Crystal	Space group	Theory	Remark	Result
NbTi3O8	P63mc	LAK	doubtful: it includes the strain energy of another functional's geometry	total energy with respect to the C2/m structure 106.4 meV/atom
ScInO2Se	No. 10	PBEsol	-	V/N 16.6 Å³ per atom
SrAg4AsBi	No. 160	PBEsol	-	V/N 21.9 Å³ per atom
Mn3Co4Ni	No. 38	revPBE	-	D(E) averaged from about 0.2 eV below to about 0.2 eV above EF 1.611 states/eV per atom